Simulation summary

DFT-r2SCAN run on Pd₄La₃Ge₄ [#12], point defect Si_Ge (5-fold site), 1 in 12 finished: lattice parameter a = 6.102 Å, unit cell dimension b = 25.09 Å, c-axis length = 4.261 Å, mean distance between the dopant and its 5 nearest neighbours = 2.449 Å, change in cell volume per atom = -0.354 %
DFT-r2SCAN run on In3GaAs3Sb [P1] finished: lattice parameter a = 4.317 Å, unit cell dimension b = 7.488 Å, c-axis length = 7.515 Å
DFT-r2SCAN run on La2PtAl [R3m] finished: lattice parameter a = 4.574 Å, c-axis length = 16.93 Å, density = 8.118 g/cm3, mean NN distance = 2.874 Å, minimum atomic pair distance r_min = 2.651 Å
r2SCAN+rVV10 run on MnV₂Br₆ [#12] (remark: not the ground state) finished: lattice parameter a = 14.00 Å, unit cell dimension b = 3.812 Å, c-axis length = 9.036 Å
DFT-r2SCAN run on Hf2Ta2WC5 [R-3m] finished: lattice parameter a = 3.193 Å, c-axis length = 38.91 Å
DFT-r2SCAN run on Sn₂NiAuPd [#156] finished: lattice parameter a = 4.396 Å, c-axis length = 5.499 Å, density = 10.82 g/cm3, mean NN distance = 2.656 Å, minimum atomic pair distance r_min = 2.613 Å
DFT-r2SCAN run on Ge₉Si₇ [#160], point defect Al_Ge (site 6 of 9), 1 in 27 finished: lattice parameter a = 3.941 Å, c-axis length = 77.08 Å, mean distance between the dopant and its 4 nearest neighbours = 2.438 Å, change in cell volume per atom = 0.330 %
DFT-r2SCAN run on Sn₂Pt₄LaCa [#187], point defect Cd_Sn, 1 in 8 finished: lattice parameter a = 4.578 Å, c-axis length = 9.365 Å, mean distance between the dopant and its 6 nearest neighbours = 2.789 Å, change in cell volume per atom = -0.071 %
DFT-r2SCAN run on Zr₃S₅Te, point defect Br_S (site 1 of 2) in a sheet, 1 in 20 finished: lattice parameter a = 6.482 Å, vertical distance between the top and bottom atoms = 3.595 Å, mean distance between the dopant and its 3 nearest neighbours = 2.878 Å, ΔA_atom/A_atom = -0.185 %
DFT-r2SCAN run on SiGe [#11], point defect As_Ge (next to 1 Ge and 3 Si), 12.5% As finished: lattice parameter a = 5.551 Å, unit cell dimension b = 3.932 Å, c-axis length = 7.827 Å, mean distance between the dopant and its 4 nearest neighbours = 2.461 Å, change in cell volume per atom = 0.064 %
DFT-r2SCAN run on Hf₄CaSr₃O₁₂ [#6], point defect Ti_Hf (site 2 of 2), 1 in 8 finished: lattice parameter a = 5.696 Å, unit cell dimension b = 8.079 Å, c-axis length = 5.747 Å, mean distance between the dopant and its 6 nearest neighbours = 1.994 Å, change in cell volume per atom = -1.503 %
DFT-HSE06 run on AlRbPH [#186], point defect Sn_P, 1 in 18 finished: lattice parameter a = 4.006 Å, c-axis length = 12.75 Å, mean distance between the dopant and its 3 nearest neighbours = 2.632 Å, change in cell volume per atom = 1.653 %
DFT-r2SCAN run on C54 Al₂Ru, point defect Au_Al, 1 in 16 finished: lattice parameter a = 4.710 Å, unit cell dimension b = 8.017 Å, c-axis length = 8.862 Å, mean distance between the dopant and its 10 nearest neighbours = 2.687 Å, change in cell volume per atom = 1.438 %
DFT-HSE06 run on AlCaB₃O₇ [#67], point defect Cd_Al, 1 in 4 finished: lattice parameter a = 7.967 Å, unit cell dimension b = 11.76 Å, c-axis length = 4.462 Å, mean distance between the dopant and its 6 nearest neighbours = 2.137 Å, change in cell volume per atom = 2.942 %
DFT-r2SCAN run on Na₃Cs₃As₂ [#166] finished: lattice parameter a = 6.736 Å, c-axis length = 24.92 Å, density = 3.142 g/cm3, mean NN distance = 3.192 Å, average distance d_avg from Na to the 2 nearest atoms = 2.840 Å
DFT-r2SCAN run on ThAsS [#129] finished: lattice parameter a = 4.036 Å, c-axis length = 8.332 Å